Task: estimate the r2SCAN+D3(BJ)-ATM+SOC result for a neutral P interstitial in TaP [I41md] (36-atom cell, P-rich) (remark: doubtful: it includes the strain energy of another functional's geometry).
Answer: formation energy 4.42 eV

Q: What does r2SCAN give for tungsten on the niobium site (W_Nb) in NbZr₃C₂N₂ [R3̄m] (site fraction 1/4)?
A: The lattice constant a is 3.240 Å, the c is 31.71 Å, the ⟨d⟩ from the doped site to its 6 NNs is 2.237 Å and the ΔV_atom/V_atom is -0.691 %.

Q: What does vdW-DF-cx give for rhodium on the cobalt site (Rh_Co) in CoAgF₄ [P2/m] (site fraction 1/4) (remark: doubtful: the moment doesn't fit the electron count, so bands are partly filled on this k-mesh)?
A: The calculated largest energy gap near the Fermi level is 0.899 eV and the calculated HOMO-LUMO energy gap ΔE_HL is 0.000 eV.

Q: What does r2SCAN give for beryllium on the silver site in chalcopyrite silver gallium ditelluride (1-in-8 replacement) (remark: doubtful)?
A: The substitutional energy is 0.75 eV.

Task: estimate the rVV10 result for PtNiSb4 [P2/m].
Answer: calculated band gap E_g 0.00 eV

Task: estimate the SevenNet-l3i5 (machine-learned potential) result for In substituting for Zn in ZnTiSiO5 [Cc] (1 in 4).
Answer: substitutional energy 0.74 eV

Task: estimate the HSEsol result for Cu₃Na₃P₂Se₄S₄ [P1] (remark: doubtful: it includes the strain energy of another functional's geometry).
Answer: enthalpy of mixing ΔH_mix from the P1 end members Na₃Cu₃P₂S₈ and Na₃Cu₃P₂Se₈ 2.447 meV atom⁻¹

Task: estimate the r2SCAN+rVV10 result for a (111)-oriented surface of dipotassium hexafluoronickelate (K₂NiF₆) [Fm3̄m] (d_slab = 14.0 Å).
Answer: IP 8.13 eV